crystal  symmetry  system  functional  calculated band gap [eV]  experiment
HfNbCN  P4/mmm  -  DFT-PBE  0.0  -
CaN$_{4}$Pa$_{2}$  Fd$\bar{3}$m  -  DFT (r2SCAN)  2.5  -
BrN$_{3}$Rb$_{2}$  R$\bar{3}$m  -  hybrid DFT (HSE06)  5.1  -
lithium hydride  Fm$\bar{3}$m  -  hybrid DFT (HSE06)  4.0  -
TlCrSe2  R3m  -  hybrid DFT (HSE06)  0.0  -
LiSn  Pm$\bar{3}$m  -  DFT-PBEsol  0.0  LiSn (phase not stated): band gap = 0 eV (metallic, no gap)
lithium aluminum disulfide  P4$_{1}$2$_{1}$2  -  hybrid DFT (HSE06)  4.8  -
F$_{2}$H$_{2}$MgSr  Cmc2$_{1}$  start: r²SCAN  GW (G₀W₀@r2SCAN)  6.7  -
Au$_{2}$Cl$_{3}$Cs$_{4}$Rb  P4/mmm  -  r2SCAN+rVV10  1.7  -
Ag$_{2}$BiNaO$_{4}$  P2/c  -  HSE06 with spin-orbit coupling  0.9  -
F$_{8}$LaTa  P$\bar{4}$  -  DD-r2SCANH with spin-orbit coupling  9.6  -
HgLi$_{2}$Na$_{6}$  P4mm  -  DFT (r2SCAN)  0.0  -
F$_{2}$O$_{3}$SnW  P1  -  hybrid DFT (HSE06)  3.4  -
CuInGe2P4  Pc  -  DFT (r2SCAN)  0.9  -
GaN5S5Cl4  P1  -  hybrid DFT (HSE06)  2.6  -
sodium metatantalate  R3c  -  hybrid DFT (HSE06)  4.4  NaTaO3 (perovskite, Pnma): band gap = 4.0 eV (approximate)